First-principles data

We ran r²SCAN+rVV10 on Y6Pt2Te3S (space group C2/m) and found that its Bader volume averaged over Y sites is 16.0 Å3, its Bader volume averaged over Pt sites is 36.0 Å3, its Bader volume averaged over Te sites is 39.9 Å3 and its Bader volume averaged over S sites is 29.3 Å3. When Sb₄O₅Cl₂ (space group P2₁/c) is calculated with r²SCAN+rVV10, the hole effective mass at 8 degrees from the direction perpendicular to the bc plane is 0.50 m_e, the m_h* along b is 0.59 m_e and the hole effective mass at 8° from the c axis is 0.81 m_e. When NpCoTlS₃ (space group Cmcm) is calculated with DFT (r2SCAN), the electron effective mass m* is 3.60 m_e. When RbNpO4 (space group P21/c) is calculated with r²SCAN shifted to the HSE06 gap with spin–orbit coupling, the real part of the refractive index at 589 nm with the electric field 24° off the a axis is 2.01, the index of refraction along b at a wavelength of 589 nm is 2.04 and the n(589 nm) at 25° from c is 2.11.